Simulation summary

MgYAl$_{4}$ [P$\bar{3}$m1, trigonal], magnesium-site tin, 1 in every 6 substituted
functional: PBEsol
N(E) within ~0.4 eV of E$_{F}$: 0.460 states/eV per atom

Ga2S2Te [R-3m]
functional: r2SCAN+D3(BJ)
V/N: 21.5 Å³ per atom

La$_{8}$Ru$_{3}$Pt$_{2}$ [P$\bar{1}$, triclinic], neutral platinum-on-ruthenium antisite defect (6-fold site), 26-atom host supercell
functional: r²SCAN
average outward movement of the atoms coordinating the defect site: 0.089 angstrom
largest displacement of a host atom: 0.110 angstrom

Ta$_{2}$NbMoSe$_{8}$ [Imm2, orthorhombic]
functional: r2SCAN+rVV10
N(E) within ~0.4 eV of E$_{F}$: 0.570 states/eV per atom

Ta$_{3}$Co$_{6}$AsP$_{5}$ [P31m, trigonal], pair arrangement: intermediate
functional: HSE03
remark: doubtful: it includes the strain energy of another functional's geometry
pair interaction energy (negative = attractive): -0.031 eV

Ag$_{4}$TiTe$_{4}$ [I$\bar{4}$2m, tetragonal]
functional: PET-OMat-S (machine-learned potential)
K$_{0}$: 34 GPa

MnAlSi [I4mm, tetragonal]
functional: optPBE-vdW
V/N: 12.3 Å³ per atom

RbTlBr$_{3}$ [R$\bar{3}$, rhombohedral], thallium-site tin (site 1 of 2), 1 in every 6 substituted
functional: PET-OMAD-S (machine-learned potential)
energy of substitution: -0.86 eV

NbW$_{3}$S$_{6}$Se$_{2}$ [P$\bar{6}$m2, hexagonal]
functional: GFN1-xTB (tight binding)
N(E) within ~0.4 eV of E$_{F}$: 0.339 states/eV per atom

MoCuAl4 [I4/mmm], Cd substituting for Al, 1 in 16
functional: BEEF-vdW
N(E) within ~0.4 eV of E$_{F}$: 0.174 states/eV per atom

BeZn$_{3}$S$_{4}$ [P$\bar{4}$3m, cubic]
functional: PBEsol
effective mass of electrons: 0.23 m_e

ordered Sn$_{0.4}$Ge$_{0.3}$Si$_{0.3}$ [Imm2, orthorhombic], tin-site arsenic (site 2 of 4), with 12.5% arsenic
functional: LDA
remark: doubtful: the average over energy may be far from the value at the Fermi level itself, and can even change the other way
N(E) within ~0.4 eV of E$_{F}$: 0.222 states/eV per atom

Pt$_{5}$PdGe$_{2}$Si [Amm2, orthorhombic]
functional: HSE06
theoretical energy gap: 0.00 eV

Sr$_{7}$In$_{3}$O$_{2}$ [P2/m, monoclinic], indium-site zinc (next to 2 In and 10 Sr), 1 in every 6 substituted
functional: vdW-DF
N(E) within ~0.4 eV of E$_{F}$: 0.494 states/eV per atom

PtSbSe [P3m1, trigonal]
functional: PBEsol
min. optical phonon freq. at Γ (imag. as negative): 102.6 1/cm

Ti$_{2}$N$_{2}$O [Cmc2$_{1}$, orthorhombic]
functional: PBEsol
Hill shear modulus: 28.02 GPa
E$_{Hill}$: 77.07 GPa
polycrystalline Poisson's ratio ν (Hill average): 0.376
longitudinal sound velocity v$_{l}$ (polycrystalline): 7.012 km/s
S-wave velocity of the polycrystalline material: 3.131 km/s

Nb$_{5}$In$_{2}$ [C2/m, monoclinic]
functional: r²SCAN
minimum interatomic distance: 2.775 angstrom

Fe2Ir [C2/m], (110) surface, 10.5 Å film
functional: r²SCAN
specific surface energy: 2.79 J/m2

MoCoNi(11$\bar{2}$0) surface [P3m1, trigonal], 5.2 Å thin film
functional: TM
remark: doubtful: it includes the strain energy of another functional's geometry
specific surface energy: 2.71 J/m2

SrNiSn$_{2}$Pb [Imm2, orthorhombic]
functional: r²SCAN
average Sn nearest-neighbor distance: 2.535 angstrom

wurtzite gallium(III) phosphide, gallium-site tellurium, 1 in every 18 substituted
functional: r2SCAN+D3(BJ)
remark: doubtful: the moment doesn't fit the electron count, so bands are partly filled on this k-mesh
total magnetic moment per cell: 0.740 μ_B
largest on-site spin moment: 0.114 μ_B

La$_{2}$Au$_{4}$Ag$_{3}$ [Fmmm, orthorhombic]
functional: MACE-MPA-0 (machine-learned potential)
Hill shear modulus: 15.32 GPa
E$_{Hill}$: 42.99 GPa
polycrystalline Poisson's ratio ν (Hill average): 0.403
longitudinal sound velocity v$_{l}$ (polycrystalline): 2.857 km/s
S-wave velocity of the polycrystalline material: 1.150 km/s
Debye temperature derived from elastic moduli: 138.1 K

germanium-III, substitutional rhenium dopant (site 1 of 2), 1 in every 48 substituted
functional: PBEsol
remark: doubtful: the moment doesn't fit the electron count, so bands are partly filled on this k-mesh
total magnetic moment per cell: 0.756 μ_B
largest on-site spin moment: 0.460 μ_B

Cd$_{6}$S$_{4}$SeTe [R3, rhombohedral]
functional: HSE06
theoretical largest eigenvalue gap in the neighborhood of the Fermi level: 1.686 eV
theoretical highest occupied to lowest unoccupied eigenvalue gap: 1.686 eV